Calculated properties

Q: What does r²SCAN molecular dynamics give for one impact of a neutral 50 eV Ar atom on bare Ru(0001) (incident along the normal, on a line that passes 0.77 Å from Ru at the top and 1.30 Å from Ru 2.0 Å below the top, slab at 0 K) (remark: one trajectory, not a mean)?
A: The final kinetic energy of the remaining atoms after 583 fs is 5.19 eV, the final ΔE_pot (t = 583 fs) is 10.77 eV and the time-integrated power lost through damping to the surrounding solid at the end of the 583 fs trajectory is 17.00 eV.

Task: estimate the HSE06 ΔSCF on r²SCAN+rVV10 geometries result for a Cl atom (bonded to 2 Ga of the surface) of reacted HfCl4 (split into Cl3Hf (on F and Ga) and Cl (on Ga)) on β-Ga₂O₃(010), fluorinated to 2.9 nm⁻² terminal and 8.7 nm⁻² bridging F (adsorbate coverage of 0.73 per nm²) (remark: not checked against measurements; the surface is metastable, as it has a lower form; other products may be lower).
Answer: Cl 2p3/2 BE shift (reference: Cl attached to Hf in HfCl₄ vapor) -0.13 eV